First-principles data

Task: estimate the HSE06+D3 result for TiBr2Cl in Amm2.
Answer: longest center-to-vertex distance in the Br coordination polyhedron 2.596 angstrom

Q: What does r²SCAN+D3(BJ) give for C8H6BrN3O2 in P-1 (+1.2% biaxial strain in the (001) plane)?
A: The longest center-to-vertex distance in the Br coordination polyhedron is 1.895 angstrom and the strain along the (001) plane normal is -0.872 %.